Q: What does r2SCAN give for monoclinic Ga₂Pd₈Ni (C2/m, #12)?
A: The site moments (Ni) is 1.12 μB.

Q: What does r2SCAN give for YMn6Ga2Sn4 (P6/mmm)?
A: The site moments (Y) is -0.23 μB, the site moments (Mn) is 3.70 μB and the site moments (Ga) is -0.14 μB.

Task: estimate the r²SCAN+U result for monoclinic Rb₂CuV₂O₁₂P₂ (P2₁/c, #14).
Answer: site moments (Cu) 0.73 μB

Q: What does r²SCAN+rVV10 give for monoclinic MnN₂Se₂ (C2/m, #12)?
A: The site moments (Mn) is 3.22 μB and the site moments (Se) is -0.14 μB.

Q: What does r²SCAN+U+rVV10 give for monoclinic CoRbAsCl₆ (C2, #5)?
A: The site moments (Co) is 2.68 μB.

Task: estimate the r²SCAN+rVV10 result for triclinic Np₂NaRbBr₈ (P1̄, #2).
Answer: site moments (Np) 3.74 μB

Task: estimate the r²SCAN+U result for CdInVF6 (C2).
Answer: site moments (V) 1.55 μB

Task: estimate the r²SCAN+U result for rhombohedral Cr₂GaCoO₆ (R3, #146).
Answer: site moments (Co) 0.15 μB

Q: What does r²SCAN+rVV10 give for orthorhombic ULaNaS₄ (Imma, #74)?
A: The site moments (U) is 1.90 μB.

Q: What does r2SCAN give for FeNi15Zn4 (P4/mmm)?
A: The site moments (Fe) is 3.14 μB.

Q: What does r2SCAN give for trigonal Cu₂CaTl₃F₉ (P3̄m1, #164)?
A: The site moments (Cu) is 0.77 μB.

Task: estimate the r2SCAN result for cubic Pd₆Mg₂La₃ (Im3̄m, #229).
Answer: site moments (La) 0.09 μB